Formula	System	Method	Remark	Result
the reaction NHN* → N2* + H* on Mo(321)	-	rev-vdW-DF2	not checked against measurements	reaction energy with each species adsorbed separately -0.95 eV
surface reaction CH2NH2(ads) → CHNH2(ads) + H(ads) on the Mo/N-terminated (001) plane of β-Mo2N	-	RPBE//rev-vdW-DF2	not checked against measurements; the program warned about an electronic state	reaction energy with each species adsorbed separately 0.32 eV
the reaction MoCl5* → MoCl4* + Cl* on Si-terminated tetragonal MoSi2(112)	-	rev-vdW-DF2	this method puts whole depositions too far uphill	reaction energy with each species adsorbed separately -0.51 eV
C2H5(ads) → CH3(ads) + CH2(ads) on mixed-terminated (Al/Rh) RhAl(110)	-	RPBE//rev-vdW-DF2	not checked against measurements	reaction energy with each species adsorbed separately 0.80 eV
the reaction CH3CHCHC* → CH3CCHC* + H* on Co(0001)	-	r²SCAN+rVV10//rev-vdW-DF2	not checked against measurements	reaction energy with each species adsorbed separately 0.05 eV
fragmentation of adsorbed Al(CH3CH(CH2)CH3)3 into surface-bound Al(CH3CH(CH2)CH3)2 and CH3CH(CH2)CH3 species on the (111) face of Al3Sc terminated by aluminum and scandium	-	RPBE//rev-vdW-DF2	this method puts whole depositions too far uphill	reaction energy with each species adsorbed separately -0.51 eV
reaction Ti(CH3)2(Cp)* → Ti(CH3)(Cp)* + CH3* on Si-terminated C49-TiSi2(021) (axes a < c < b)	-	r²SCAN+rVV10//rev-vdW-DF2	this method puts whole depositions too far uphill	reaction energy with each species adsorbed separately -1.38 eV
SiCl3OCH(CH2N(CH3)2)(CH3)_ad → dmap_ad + SiCl3_ad at the (100) surface of Ni2Si (δ phase, Ni-terminated, b < a < c)	dmap: 1-dimethylamino-2-propoxide	optB88-vdW//rev-vdW-DF2	not checked against measurements	reaction energy with each species adsorbed separately -0.66 eV
H-terminated Si(001)-(2×1) except at the reaction site	reaction SiH3* + H* → SiH2* + H2(g) (elimination from an adsorbed fragment; the group's H leaves with the other site's H, and its Si atom bonds to that site) at neighbouring atoms of two dimers in one row (Si-SiH3 and Si-H), lateral cell area of 2.36 nm²	r²SCAN+rVV10	not checked against measurements	net reaction energy to the desorbed, separated products 1.25 eV; pre-desorption reaction energy (to adsorbed products) 1.21 eV; energy cost of desorbing the gaseous product from the surface 0.05 eV
the reaction CH3C* → CH2C* + H* on Ru(10-15)	-	RPBE//rev-vdW-DF2	not checked against measurements	reaction energy with each species adsorbed separately -0.31 eV
amorphous SiO2 surface with an OH density of 4.1 nm⁻²	reaction O-H* + Mo(NMe2)4 → O-Mo(NMe2)3* + HNMe2 (Mo(NMe2)4 = tetrakis(dimethylamido)molybdenum) at a full inhibitor layer of acetic acid (bound by AcOH + OH* → C2H3O2* + H2O; 3.4 per nm²), less one molecule per cell,, slab cell with a surface area of 1.45 nm²	optB88-vdW//r²SCAN+rVV10	not checked against measurements; one patch of a glass that a learned potential made; the slab has a lower form	reaction energy from the separated reactants to the adsorbed products -1.85 eV; energy of the separated products relative to the separated reactants -0.77 eV
the reaction AlCl* → Al* + Cl* on Rh(211)	-	RPBE//rev-vdW-DF2	this method puts whole depositions too far uphill	reaction energy with each species adsorbed separately 0.15 eV